DFT results

anti-Th3P4-type La4Sb3, neutral vacant Sb site, La-rich environment, 28 atoms per supercell | r2SCAN meta-GGA (remark: doubtful: it includes the strain energy of another functional's geometry) | formation energy: 1.05 eV
HfNbS4 (P2/m) | PBE+D3(BJ) | unit-cell parameter a: 5.722 Å | b lattice parameter: 3.443 Å | length of lattice vector c: 6.001 Å | ρ_calc: 5.613 g/cm^3 | nearest-neighbor distance averaged over all atoms: 2.486 Å | β angle of the conventional unit cell: 90.18 degrees
Ni3Pt (001) (C2/c), 7.3 Å thick film | DFT (PBE) | work function φ: 5.08 eV
GaIn3SSe3 (Pm), sheet, 1 ML | PBEsol+D3(BJ) | computed direct band gap: 1.706 eV